{"formula": "BiAlSe", "sg": "P21/m, #11", "case": "at T = 600 K", "xc": "r2SCAN+rVV10", "v_median of heat carriers along the axis of smallest κ [km s⁻¹]": 0.68, "median phonon scattering time for heat-carrying modes in the direction of poorest heat conduction [ps]": 19}